According to r2SCAN+U, Mg3VO4 (Pm-3m) (temperature: 300, grain: 20) (remark: without scattering by spins) has a lattice thermal conductivity along the most conductive direction at room temperature (BTE, r2SCAN+U) of 44.66 W/m·K, a κl,avg (300 K, isotopically pure, BTE, r²SCAN+U) of 46.97 W/m·K, a lattice thermal conductivity along the a axis at room temperature from the Boltzmann transport equation with r2SCAN+U of 44.66 W/m·K, a lattice contribution to the thermal conductivity along b at room temperature (Peierls–Boltzmann equation, r2SCAN with a Hubbard U correction) of 44.66 W/m·K and a κL along c at room temperature (r2SCAN+U, phonon BTE) of 44.66 W/m·K.

According to r2SCAN+U, Mn4B6O13 (I-43m, No. 217) (temperature: 300, grain: 20) (remark: without scattering by spins) has a lattice thermal conductivity along the most conductive direction at room temperature (BTE, r2SCAN+U) of 16.71 W/m·K, a κl,avg (300 K, isotopically pure, BTE, r²SCAN+U) of 17.80 W/m·K, a lattice thermal conductivity along the a axis at room temperature from the Boltzmann transport equation with r2SCAN+U of 16.71 W/m·K, a lattice contribution to the thermal conductivity along b at room temperature (Peierls–Boltzmann equation, r2SCAN with a Hubbard U correction) of 16.71 W/m·K and a κL along c at room temperature (r2SCAN+U, phonon BTE) of 16.71 W/m·K.

At the r2SCAN+U level, NiCr2O7 (P63/m) (temperature: 300) (remark: without scattering by spins) shows a lattice thermal conductivity along the most conductive direction at room temperature (BTE, r2SCAN+U) of 2.80 W/m·K, a κl,avg (300 K, isotopically pure, BTE, r²SCAN+U) of 2.82 W/m·K, a lattice thermal conductivity along the a axis at room temperature from the Boltzmann transport equation with r2SCAN+U of 2.80 W/m·K, a lattice contribution to the thermal conductivity along b at room temperature (Peierls–Boltzmann equation, r2SCAN with a Hubbard U correction) of 2.80 W/m·K and a κL along c at room temperature (r2SCAN+U, phonon BTE) of 2.79 W/m·K.

At the r2SCAN+U level, CuCa2TeO6 (P-1, No. 2) (temperature: 300) (remark: without scattering by spins) shows a lattice thermal conductivity along the most conductive direction at room temperature (BTE, r2SCAN+U) of 4.30 W/m·K, a κl,avg (300 K, isotopically pure, BTE, r²SCAN+U) of 3.55 W/m·K, a lattice thermal conductivity along the a axis at room temperature from the Boltzmann transport equation with r2SCAN+U of 3.17 W/m·K, a lattice contribution to the thermal conductivity along b at room temperature (Peierls–Boltzmann equation, r2SCAN with a Hubbard U correction) of 3.04 W/m·K and a κL along c at room temperature (r2SCAN+U, phonon BTE) of 4.23 W/m·K.

According to r2SCAN+U, NiHgO2 (R-3m, No. 166) (temperature: 300) (remark: without scattering by spins) has a lattice thermal conductivity along the most conductive direction at room temperature (BTE, r2SCAN+U) of 29.74 W/m·K, a κl,avg (300 K, isotopically pure, BTE, r²SCAN+U) of 21.92 W/m·K, a lattice thermal conductivity along the a axis at room temperature from the Boltzmann transport equation with r2SCAN+U of 17.24 W/m·K, a lattice contribution to the thermal conductivity along b at room temperature (Peierls–Boltzmann equation, r2SCAN with a Hubbard U correction) of 17.24 W/m·K and a κL along c at room temperature (r2SCAN+U, phonon BTE) of 29.74 W/m·K.

At the r2SCAN+U level, MoK3O4 (P2_1/c, No. 14) (temperature: 300) (remark: without scattering by spins) shows a lattice thermal conductivity along the most conductive direction at room temperature (BTE, r2SCAN+U) of 0.95 W/m·K, a κl,avg (300 K, isotopically pure, BTE, r²SCAN+U) of 0.81 W/m·K, a lattice thermal conductivity along the a axis at room temperature from the Boltzmann transport equation with r2SCAN+U of 0.95 W/m·K, a lattice contribution to the thermal conductivity along b at room temperature (Peierls–Boltzmann equation, r2SCAN with a Hubbard U correction) of 0.83 W/m·K and a κL along c at room temperature (r2SCAN+U, phonon BTE) of 0.66 W/m·K.

According to r2SCAN+U, Cu6K4O5 (P-62c, No. 190) (temperature: 300) has a lattice thermal conductivity along the most conductive direction at room temperature (BTE, r2SCAN+U) of 0.75 W/m·K, a κl,avg (300 K, isotopically pure, BTE, r²SCAN+U) of 0.53 W/m·K, a Γ_4ph/Γ_total of heat-carrying phonons at room temperature (r2SCAN+U, BTE) of 30.6 %, a r2SCAN+U BTE phonon MFP at 50% thermal conductivity accumulation at room temperature of 3.4 nm, a lattice thermal conductivity along the a axis at room temperature from the Boltzmann transport equation with r2SCAN+U of 0.42 W/m·K and a lattice contribution to the thermal conductivity along b at room temperature (Peierls–Boltzmann equation, r2SCAN with a Hubbard U correction) of 0.42 W/m·K.

According to r2SCAN+U, MoTaO4 (I4_1md, No. 109) (temperature: 300) (remark: without scattering by spins) has a lattice thermal conductivity along the most conductive direction at room temperature (BTE, r2SCAN+U) of 18.81 W/m·K, a κl,avg (300 K, isotopically pure, BTE, r²SCAN+U) of 16.07 W/m·K, a lattice thermal conductivity along the a axis at room temperature from the Boltzmann transport equation with r2SCAN+U of 14.33 W/m·K, a lattice contribution to the thermal conductivity along b at room temperature (Peierls–Boltzmann equation, r2SCAN with a Hubbard U correction) of 14.33 W/m·K and a κL along c at room temperature (r2SCAN+U, phonon BTE) of 18.81 W/m·K.

According to r2SCAN+U, Ta2Mn3O8 (C2/c, No. 15) (temperature: 300) (remark: without scattering by spins) has a lattice thermal conductivity along the most conductive direction at room temperature (BTE, r2SCAN+U) of 4.05 W/m·K, a κl,avg (300 K, isotopically pure, BTE, r²SCAN+U) of 3.11 W/m·K, a lattice thermal conductivity along the a axis at room temperature from the Boltzmann transport equation with r2SCAN+U of 2.54 W/m·K, a lattice contribution to the thermal conductivity along b at room temperature (Peierls–Boltzmann equation, r2SCAN with a Hubbard U correction) of 2.74 W/m·K and a κL along c at room temperature (r2SCAN+U, phonon BTE) of 4.05 W/m·K.

According to r2SCAN+U, TiGe2O6 (P42/mnm) (temperature: 300) has a lattice thermal conductivity along the most conductive direction at room temperature (BTE, r2SCAN+U) of 23.02 W/m·K, a κl,avg (300 K, isotopically pure, BTE, r²SCAN+U) of 20.19 W/m·K, a Γ_4ph/Γ_total of heat-carrying phonons at room temperature (r2SCAN+U, BTE) of 3.5 %, a r2SCAN+U BTE phonon MFP at 50% thermal conductivity accumulation at room temperature of 56.0 nm, a lattice thermal conductivity along the a axis at room temperature from the Boltzmann transport equation with r2SCAN+U of 17.84 W/m·K and a lattice contribution to the thermal conductivity along b at room temperature (Peierls–Boltzmann equation, r2SCAN with a Hubbard U correction) of 17.84 W/m·K.

At the r2SCAN+U level, CuO (C2/c) (temperature: 300) (remark: without scattering by spins) shows a lattice thermal conductivity along the most conductive direction at room temperature (BTE, r2SCAN+U) of 73.54 W/m·K, a κl,avg (300 K, isotopically pure, BTE, r²SCAN+U) of 56.88 W/m·K, a lattice thermal conductivity along the a axis at room temperature from the Boltzmann transport equation with r2SCAN+U of 72.17 W/m·K, a lattice contribution to the thermal conductivity along b at room temperature (Peierls–Boltzmann equation, r2SCAN with a Hubbard U correction) of 53.56 W/m·K and a κL along c at room temperature (r2SCAN+U, phonon BTE) of 40.74 W/m·K.

At the r2SCAN+U level, Mo2WO6 (P-31m, No. 162) (temperature: 300) (remark: without scattering by spins) shows a lattice thermal conductivity along the most conductive direction at room temperature (BTE, r2SCAN+U) of 41.67 W/m·K, a κl,avg (300 K, isotopically pure, BTE, r²SCAN+U) of 35.49 W/m·K, a lattice thermal conductivity along the a axis at room temperature from the Boltzmann transport equation with r2SCAN+U of 31.04 W/m·K, a lattice contribution to the thermal conductivity along b at room temperature (Peierls–Boltzmann equation, r2SCAN with a Hubbard U correction) of 31.04 W/m·K and a κL along c at room temperature (r2SCAN+U, phonon BTE) of 41.67 W/m·K.

According to r2SCAN+U, Ge2WO6 (P4_2/mnm, No. 136) (temperature: 300) (remark: without scattering by spins) has a lattice thermal conductivity along the most conductive direction at room temperature (BTE, r2SCAN+U) of 16.61 W/m·K, a κl,avg (300 K, isotopically pure, BTE, r²SCAN+U) of 16.22 W/m·K, a lattice thermal conductivity along the a axis at room temperature from the Boltzmann transport equation with r2SCAN+U of 15.57 W/m·K, a lattice contribution to the thermal conductivity along b at room temperature (Peierls–Boltzmann equation, r2SCAN with a Hubbard U correction) of 15.57 W/m·K and a κL along c at room temperature (r2SCAN+U, phonon BTE) of 16.61 W/m·K.

According to r2SCAN+U, TiHfPtO6 (P312, No. 149) (temperature: 300) has a lattice thermal conductivity along the most conductive direction at room temperature (BTE, r2SCAN+U) of 11.88 W/m·K, a κl,avg (300 K, isotopically pure, BTE, r²SCAN+U) of 11.60 W/m·K, a Γ_4ph/Γ_total of heat-carrying phonons at room temperature (r2SCAN+U, BTE) of 5.0 %, a r2SCAN+U BTE phonon MFP at 50% thermal conductivity accumulation at room temperature of 70.4 nm, a lattice thermal conductivity along the a axis at room temperature from the Boltzmann transport equation with r2SCAN+U of 11.37 W/m·K and a lattice contribution to the thermal conductivity along b at room temperature (Peierls–Boltzmann equation, r2SCAN with a Hubbard U correction) of 11.37 W/m·K.

According to r2SCAN+U, VYbCa3O5 (Cm, No. 8) (temperature: 300) (remark: without scattering by spins) has a lattice thermal conductivity along the most conductive direction at room temperature (BTE, r2SCAN+U) of 10.24 W/m·K, a κl,avg (300 K, isotopically pure, BTE, r²SCAN+U) of 9.92 W/m·K, a lattice thermal conductivity along the a axis at room temperature from the Boltzmann transport equation with r2SCAN+U of 9.44 W/m·K, a lattice contribution to the thermal conductivity along b at room temperature (Peierls–Boltzmann equation, r2SCAN with a Hubbard U correction) of 10.24 W/m·K and a κL along c at room temperature (r2SCAN+U, phonon BTE) of 9.83 W/m·K.

According to r2SCAN+U, Pt2TiO6 (P321) (temperature: 300) has a lattice thermal conductivity along the most conductive direction at room temperature (BTE, r2SCAN+U) of 33.35 W/m·K, a κl,avg (300 K, isotopically pure, BTE, r²SCAN+U) of 27.35 W/m·K, a Γ_4ph/Γ_total of heat-carrying phonons at room temperature (r2SCAN+U, BTE) of 2.6 %, a r2SCAN+U BTE phonon MFP at 50% thermal conductivity accumulation at room temperature of 172.9 nm, a lattice thermal conductivity along the a axis at room temperature from the Boltzmann transport equation with r2SCAN+U of 23.86 W/m·K and a lattice contribution to the thermal conductivity along b at room temperature (Peierls–Boltzmann equation, r2SCAN with a Hubbard U correction) of 23.86 W/m·K.

According to r2SCAN+U, Ni3BaK2O6 (P-1, No. 2) (temperature: 300) (remark: without scattering by spins) has a lattice thermal conductivity along the most conductive direction at room temperature (BTE, r2SCAN+U) of 4.47 W/m·K, a κl,avg (300 K, isotopically pure, BTE, r²SCAN+U) of 2.95 W/m·K, a lattice thermal conductivity along the a axis at room temperature from the Boltzmann transport equation with r2SCAN+U of 2.89 W/m·K, a lattice contribution to the thermal conductivity along b at room temperature (Peierls–Boltzmann equation, r2SCAN with a Hubbard U correction) of 1.53 W/m·K and a κL along c at room temperature (r2SCAN+U, phonon BTE) of 4.47 W/m·K.

At the r2SCAN+U level, ZnCuO2 (P4_2/mmc, No. 131) (temperature: 300) (remark: without scattering by spins) shows a lattice thermal conductivity along the most conductive direction at room temperature (BTE, r2SCAN+U) of 36.59 W/m·K, a κl,avg (300 K, isotopically pure, BTE, r²SCAN+U) of 30.25 W/m·K, a lattice thermal conductivity along the a axis at room temperature from the Boltzmann transport equation with r2SCAN+U of 36.59 W/m·K, a lattice contribution to the thermal conductivity along b at room temperature (Peierls–Boltzmann equation, r2SCAN with a Hubbard U correction) of 36.59 W/m·K and a κL along c at room temperature (r2SCAN+U, phonon BTE) of 12.97 W/m·K.

Experiment gives V2O5 (Pmmn) a thermal conductivity of 4.4 W/(m K) (298 K). At the r2SCAN+U level, ζ-vanadia (temperature: 300) shows a lattice thermal conductivity along the most conductive direction at room temperature (BTE, r2SCAN+U) of 8.48 W/m·K, a Γ_4ph/Γ_total of heat-carrying phonons at room temperature (r2SCAN+U, BTE) of 12.9 %, a r2SCAN+U BTE phonon MFP at 50% thermal conductivity accumulation at room temperature of 28.6 nm, a lattice thermal conductivity along the a axis at room temperature from the Boltzmann transport equation with r2SCAN+U of 3.02 W/m·K, a lattice contribution to the thermal conductivity along b at room temperature (Peierls–Boltzmann equation, r2SCAN with a Hubbard U correction) of 8.48 W/m·K and a κL along c at room temperature (r2SCAN+U, phonon BTE) of 4.37 W/m·K.

According to r2SCAN+U, Cu4PbSrO4 (P-1, No. 2) (temperature: 300) has a lattice thermal conductivity along the most conductive direction at room temperature (BTE, r2SCAN+U) of 0.96 W/m·K, a κl,avg (300 K, isotopically pure, BTE, r²SCAN+U) of 0.85 W/m·K, a Γ_4ph/Γ_total of heat-carrying phonons at room temperature (r2SCAN+U, BTE) of 19.3 %, a r2SCAN+U BTE phonon MFP at 50% thermal conductivity accumulation at room temperature of 4.5 nm, a lattice thermal conductivity along the a axis at room temperature from the Boltzmann transport equation with r2SCAN+U of 0.82 W/m·K and a lattice contribution to the thermal conductivity along b at room temperature (Peierls–Boltzmann equation, r2SCAN with a Hubbard U correction) of 0.84 W/m·K.

At the r2SCAN+U level, CuBe2CrO4 (P-3m1) (temperature: 300) (remark: without scattering by spins) shows a lattice thermal conductivity along the most conductive direction at room temperature (BTE, r2SCAN+U) of 93.74 W/m·K, a κl,avg (300 K, isotopically pure, BTE, r²SCAN+U) of 83.34 W/m·K, a lattice thermal conductivity along the a axis at room temperature from the Boltzmann transport equation with r2SCAN+U of 93.74 W/m·K, a lattice contribution to the thermal conductivity along b at room temperature (Peierls–Boltzmann equation, r2SCAN with a Hubbard U correction) of 93.74 W/m·K and a κL along c at room temperature (r2SCAN+U, phonon BTE) of 51.49 W/m·K.

According to r2SCAN+U, CoBe4CuO6 (P-3m1, No. 164) (temperature: 300) has a lattice thermal conductivity along the most conductive direction at room temperature (BTE, r2SCAN+U) of 166.58 W/m·K, a κl,avg (300 K, isotopically pure, BTE, r²SCAN+U) of 129.42 W/m·K, a Γ_4ph/Γ_total of heat-carrying phonons at room temperature (r2SCAN+U, BTE) of 3.9 %, a r2SCAN+U BTE phonon MFP at 50% thermal conductivity accumulation at room temperature of 75.8 nm, a lattice thermal conductivity along the a axis at room temperature from the Boltzmann transport equation with r2SCAN+U of 166.58 W/m·K and a lattice contribution to the thermal conductivity along b at room temperature (Peierls–Boltzmann equation, r2SCAN with a Hubbard U correction) of 166.58 W/m·K.

At the r2SCAN+U level, MnMgO2 (R-3m, No. 166) (temperature: 300, grain: 20) (remark: without scattering by spins) shows a lattice thermal conductivity along the most conductive direction at room temperature (BTE, r2SCAN+U) of 13.33 W/m·K, a κl,avg (300 K, isotopically pure, BTE, r²SCAN+U) of 12.97 W/m·K, a lattice thermal conductivity along the a axis at room temperature from the Boltzmann transport equation with r2SCAN+U of 13.33 W/m·K, a lattice contribution to the thermal conductivity along b at room temperature (Peierls–Boltzmann equation, r2SCAN with a Hubbard U correction) of 13.33 W/m·K and a κL along c at room temperature (r2SCAN+U, phonon BTE) of 11.68 W/m·K.

At the r2SCAN+U level, FeMn2KO6 (Cmcm, No. 63) (temperature: 300) (remark: without scattering by spins) shows a lattice thermal conductivity along the most conductive direction at room temperature (BTE, r2SCAN+U) of 14.31 W/m·K, a κl,avg (300 K, isotopically pure, BTE, r²SCAN+U) of 9.87 W/m·K, a lattice thermal conductivity along the a axis at room temperature from the Boltzmann transport equation with r2SCAN+U of 13.43 W/m·K, a lattice contribution to the thermal conductivity along b at room temperature (Peierls–Boltzmann equation, r2SCAN with a Hubbard U correction) of 14.31 W/m·K and a κL along c at room temperature (r2SCAN+U, phonon BTE) of 1.76 W/m·K.